Computed values

| Compound | Theory | Remark | log10(k_max / s⁻¹) at 300 °C in 100 Pa N2, with k_max an upper bound on the rate constant |
|---|---|---|---|
| gas-phase reaction cyclo[C(CH3)CH2CH2CHCHCH] → cyclo[C(CH3)CH2CHCHCHCH] + H | a collision-limit estimate on r2SCAN-D4//PBE0-D3(BJ) with Lindemann falloff | not checked against measurements | -9.3 |
| gas-phase reaction AlBr2I → AlBr2 + I | a collision-limit estimate on CCSD(T)//PBE0-D3(BJ) with Lindemann falloff | not checked against measurements | -16.6 |
| gas-phase reaction Al(CH3CH(CH2)CH3)2(CH2CHCH2) → AlH(CH3CH(CH2)CH3)(CH2CHCH2) + CH3C(CH2)CH3 | transition-state theory on ωB97M(2)//PBE0-D3(BJ) with Lindemann falloff | the same calculation in ωB97M-V missed its lab check on main-group rates; a bond opens before this saddle, over an unknown barrier | 2.8 |
| the gas-phase reaction SiBrI3 → SiBrI2 + I | a collision-limit estimate on ωB97M-V//PBE0-D3(BJ) with Lindemann falloff | not checked against measurements | -8.9 |